Computed values

compound & case & method & remark & ¹H isotropic hyperfine coupling constant [MHz] & principal hyperfine parameter A_ii of ¹H (smallest in magnitude) [MHz] & principal hyperfine parameter A_ii of ¹H (second largest in magnitude) [MHz] & ¹H hyperfine interaction along the principal axis of strongest coupling [MHz] \\
\hline
glassy InGaZnO4 & H atom (neighbours Zn at 1.97 Å (which has 4 O); nearest O at 2.06 and 2.45 Å) with the most spin in its sphere at interstitial H (charge 0; as H on metal; nearest metals Zn at 2.0 Å, Ga at 2.5 Å, Zn at 2.6 Å, Ga at 2.8 Å and Ga at 3.2 Å) & HSE06 on r²SCAN geometries & a learned potential made the glass; the structure isn't a minimum in HSE06; this form is never the stable one in HSE06 & 1142 & 1136 & 1143 & 1146 \\